First-principles data

Within RPA+ on r2SCAN's orbitals, indium interstitial migration in SiC (4H, charge state +1) (remark: this method missed its lab check) is found to have an energy barrier for diffusion within the (0 0 1) plane of 3.30 eV.
the Mg₂Ga₅(100) surface (space group I4/mmm) (MgGa-terminated, with 3 Ga beneath) was studied in DFT-r2SCAN, where its vacuum work function equals 3.54 eV.
Within r2SCAN+rVV10 with HSE06 band edges, Al on Sn's site in Ag2SnTeS2 (space group Imm2) (in the growth that favours it most) is found to have a defect formation energy of the 0 charge state for E_F at the valence band edge of 1.16 eV and a defect formation energy of the -1 charge state for E_F at the valence band edge of 1.19 eV.
Cr on Mg's site in Sr2MgH6 (space group P-3m1) (in equilibrium with the phases into which the crystal would decompose) was studied in r2SCAN with HSE06 band edges, where its defect formation energy of the +4 charge state for E_F at the valence band edge equals -4.91 eV, its defect formation energy of the +3 charge state for E_F at the valence band edge equals -3.51 eV, its defect formation energy of the +2 charge state for E_F at the valence band edge equals -2.06 eV, its defect formation energy of the +1 charge state for E_F at the valence band edge equals -1.54 eV, its defect formation energy of the 0 charge state for E_F at the valence band edge equals 1.14 eV and its defect formation energy of the -1 charge state for E_F at the valence band edge equals 4.39 eV.
the FeSiB(010) surface (space group C2/m) (FeSiB-terminated, with FeSiB beneath) was studied in DFT-r2SCAN, where its Si surface-atom displacement along the outward normal, referenced to the slab center equals 0.00 Å, its Fe surface-atom displacement along the outward normal, referenced to the slab center equals -0.17 Å and its B surface-atom displacement along the outward normal, referenced to the slab center equals -0.18 Å.
the CsLiCdP₂O₇(110) surface (space group Pmc2₁) (terminated by 2 Cs, with O beneath, from the bulk band edges) was studied in DFT-r2SCAN, where its ionization potential equals 6.09 eV.
A magnesium antisite on the cadmium site in MgCd₂S₃ (space group Imm2) (in the growth that favours it most) was studied in r2SCAN with HSE06 band edges, where its defect formation energy with E_F halfway between the VBM and CBM equals 0.03 eV.
The (0001) surface of V5Ga2C3 (space group R-3m) (ending in V over C and, on the other side, ending in Ga over V, C and V) was studied in DFT-r2SCAN, where its mean surface energy γ equals 2.50 J m⁻² and its mean tensile surface stress τ (in-plane average) equals 1.5 N/m.
Gallium at the titanium position in β-Al₂TiO₅ was studied in r2SCAN with HSE06 band edges (remark: further charges may be stable), where its no. of unpaired electrons for defect charge +1 equals 0.00, its no. of unpaired electrons for defect charge 0 equals 1 and its no. of unpaired electrons for defect charge -1 equals 0.00.
Within r2SCAN with HSE06 band edges, Pd vacancy in BaPdTeO6 (space group P312) (in equilibrium with the phases into which the crystal would decompose) (remark: further charges may be stable) is found to have a defect formation energy of the 0 charge state for E_F at the valence band edge of 5.74 eV, a defect formation energy of the -1 charge state for E_F at the valence band edge of 7.67 eV, a defect formation energy of the -2 charge state for E_F at the valence band edge of 9.87 eV, a defect formation energy of the -3 charge state for E_F at the valence band edge of 12.63 eV and a defect formation energy of the -4 charge state for E_F at the valence band edge of 15.48 eV.
The complex formed by hydrogen in an interstitial position and tin at the zinc position in zincite (ZnO) was studied in DFT-r2SCAN, where its metastable transition level ε(2+/+) measured from the VBM equals 0.05 eV.
Within DFT-r2SCAN, the (100) surface of CaAgF3 (space group Pnma) (ending in 2 F over AgF) is found to have an energy of filled surface states above the top of the valence band of 0.18 eV and an isotropic part of the surface stress tensor (positive for tension) of 0.6 N/m.